Simulation summary

Al2Pt2Ni2MnTi [P-4m2] | r2SCAN | volume scaling exponent of the magnetic moment: 0.95 | bulk modulus under hydrostatic loading: 179 GPa
Co2Fe3NbP6O24 [R3] | r2SCAN+U | volume scaling exponent of the magnetic moment: 0.04 | bulk modulus under hydrostatic loading: 138 GPa
Ca2CrPt4Ge3 [P-4m2] | r2SCAN | volume scaling exponent of the magnetic moment: 0.66 | bulk modulus under hydrostatic loading: 114 GPa
Pt2Pd7Fe2 [P-1] | r2SCAN | volume scaling exponent of the magnetic moment: 0.18 | bulk modulus under hydrostatic loading: 196 GPa
Ni2CaSrAs2 [P-3m1] | r2SCAN | volume scaling exponent of the magnetic moment: -1.13 | bulk modulus under hydrostatic loading: 74.7 GPa
GdVB4 [Pbam] | r2SCAN | volume scaling exponent of the magnetic moment: 0.13 | bulk modulus under hydrostatic loading: 206 GPa
SnPd14Cr [P4/mmm] | r2SCAN | volume scaling exponent of the magnetic moment: 1.08 | bulk modulus under hydrostatic loading: 175 GPa
Fe2MgB6 [Immm] | r2SCAN | volume scaling exponent of the magnetic moment: 2.32 | bulk modulus under hydrostatic loading: 199 GPa
GaEu3P3 [Cmce] | r2SCAN+rVV10 | volume scaling exponent of the magnetic moment: 0.02 | bulk modulus under hydrostatic loading: 57.4 GPa
TaNiBiO6 [P42nm] | r2SCAN+U | volume scaling exponent of the magnetic moment: 0.02 | bulk modulus under hydrostatic loading: 174 GPa
Al4Co5Fe [P4/mmm] | r2SCAN | volume scaling exponent of the magnetic moment: 1.13 | bulk modulus under hydrostatic loading: 190 GPa
Co3Nb3C [Fd-3m] | r2SCAN | volume scaling exponent of the magnetic moment: 1.50 | bulk modulus under hydrostatic loading: 199 GPa
Al8Cr4Yb [I4/mmm] | r2SCAN | volume scaling exponent of the magnetic moment: 0.98 | bulk modulus under hydrostatic loading: 89.4 GPa
ScTi2Zn9 [R-3m] | r2SCAN | volume scaling exponent of the magnetic moment: 0.58 | bulk modulus under hydrostatic loading: 107 GPa
Ir5V3 [Cmmm] | r2SCAN | volume scaling exponent of the magnetic moment: 3.73 | bulk modulus under hydrostatic loading: 310 GPa
Fe2CuGe2 [Pmma] | r2SCAN | volume scaling exponent of the magnetic moment: 1.74 | bulk modulus under hydrostatic loading: 118 GPa
Mn10LaSi2 [C2] | r2SCAN | volume scaling exponent of the magnetic moment: 1.03 | bulk modulus under hydrostatic loading: 65.5 GPa
VFeRuSi [F-43m] | r2SCAN | volume scaling exponent of the magnetic moment: 3.09 | bulk modulus under hydrostatic loading: 226 GPa
InVHf2 [P4/mmm] | r2SCAN | volume scaling exponent of the magnetic moment: 1.19 | bulk modulus under hydrostatic loading: 116 GPa
Rh2CrMo [I4/mmm] | r2SCAN | volume scaling exponent of the magnetic moment: 2.69 | bulk modulus under hydrostatic loading: 225 GPa
Ni6FeMo [P4/mmm] | r2SCAN | volume scaling exponent of the magnetic moment: 0.72 | bulk modulus under hydrostatic loading: 228 GPa
ZnNiGd [P-62m] | r2SCAN | volume scaling exponent of the magnetic moment: 0.06 | bulk modulus under hydrostatic loading: 90.5 GPa
Al20Cr2Ho [Fd-3m] | r2SCAN (remark: 4f moments left out) | volume scaling exponent of the magnetic moment: 3.09 | bulk modulus under hydrostatic loading: 93.8 GPa
MnTiF6·6H2O [R-3] | r2SCAN+U+rVV10 | volume scaling exponent of the magnetic moment: 0.00 | bulk modulus under hydrostatic loading: 7.8 GPa
Pt7CrCa2P3 [I-4m2] | r2SCAN | volume scaling exponent of the magnetic moment: 0.29 | bulk modulus under hydrostatic loading: 165 GPa
RhMn2V3 [P4/mmm] | r2SCAN | volume scaling exponent of the magnetic moment: 1.95 | bulk modulus under hydrostatic loading: 114 GPa
Co21Zr2B6 [Fm-3m] | r2SCAN | volume scaling exponent of the magnetic moment: 1.20 | bulk modulus under hydrostatic loading: 220 GPa
Sc3MnAg3Se8 [R-3m] | r2SCAN | volume scaling exponent of the magnetic moment: 0.20 | bulk modulus under hydrostatic loading: 58.3 GPa
IrPt6Zn [C2/m] | r2SCAN | volume scaling exponent of the magnetic moment: 6.63 | bulk modulus under hydrostatic loading: 260 GPa
Mn2La3N5 [Immm] | r2SCAN | volume scaling exponent of the magnetic moment: 0.59 | bulk modulus under hydrostatic loading: 147 GPa
Ga2Sc5Te [I4/mcm] | r2SCAN | volume scaling exponent of the magnetic moment: 0.28 | bulk modulus under hydrostatic loading: 75.2 GPa
InPd4Fe [C2/m] | r2SCAN | volume scaling exponent of the magnetic moment: 0.13 | bulk modulus under hydrostatic loading: 161 GPa